Simulation summary

With ωB97M-V without VV10//ωB97X-D3(BJ), we obtain for gaseous Te(SiMe3)F (name: fluoro(trimethylsilyl)tellurium) (remark: not checked against measurements) a mean static electronic polarizability of 15.7 Å³.

Calculations on gaseous Hf(NHMe)4 (name: tetrakis(methylamido)hafnium) with ωB97M-V without VV10//ωB97X-D3(BJ) (remark: not checked against measurements) yield a mean static electronic polarizability of 19.3 Å³.

Calculations on gaseous AlH(nBu) (name: butylhydridoaluminium) with ωB97M-V without VV10//ωB97X-D3(BJ) (remark: not checked against measurements) yield a mean static electronic polarizability of 13.8 Å³.

Calculations on gaseous RuCpEt (name: (cyclopentadienyl)(ethyl)ruthenium) with ωB97M-V without VV10//ωB97X-D3(BJ) (remark: not checked against measurements) yield a mean static electronic polarizability of 16.7 Å³.

With ωB97M-V without VV10//ωB97X-D3(BJ), we obtain for gaseous SnCl(NH2)3 (name: triamidochlorotin) (remark: not checked against measurements) a mean static electronic polarizability of 11.8 Å³.

With ωB97M-V without VV10//ωB97X-D3(BJ), we obtain for gaseous ZnH(NMe2) (name: (dimethylamido)hydridozinc) (remark: not checked against measurements) a mean static electronic polarizability of 9.32 Å³.

With ωB97M-V without VV10//ωB97X-D3(BJ), we obtain for gaseous Nb(NtBu)(NEt2)2 (name: (tert-butylimido)bis(diethylamido)niobium) (remark: not checked against measurements) a mean static electronic polarizability of 34.0 Å³.

Calculations on gaseous LaH(OMe)2 (name: hydridodimethoxolanthanum) with ωB97M-V without VV10//ωB97X-D3(BJ) (remark: not checked against measurements) yield a mean static electronic polarizability of 13.1 Å³.

Calculations on gaseous SiCl2(PMe3) (name: dichloro(trimethylphosphine)silicon) with ωB97M-V without VV10//ωB97X-D3(BJ) (remark: not checked against measurements) yield a mean static electronic polarizability of 18.7 Å³.

Calculations on gaseous Bi(NH2)3 (name: triamidobismuth) with ωB97M-V without VV10//ωB97X-D3(BJ) (remark: not checked against measurements) yield a mean static electronic polarizability of 11.3 Å³.

Calculations on gaseous AsF5 (name: arsenic pentafluoride) with ωB97M-V without VV10//ωB97X-D3(BJ) (remark: not checked against measurements) yield a mean static electronic polarizability of 4.70 Å³.

With ωB97M-V without VV10//ωB97X-D3(BJ), we obtain for gaseous SnMe3(NCO) (name: (isocyanato)trimethyltin) (remark: not checked against measurements) a mean static electronic polarizability of 14.5 Å³.